Crystal	Case	Theory	Remark	Vertical detachment energy of the rearranged anion [eV]
gaseous ZrCl4(NCMe)	name: (acetonitrile)tetrachlorozirconium	B2GP-PLYP-D3(BJ)//ωB97X-D3(BJ)	not checked against measurements	3.27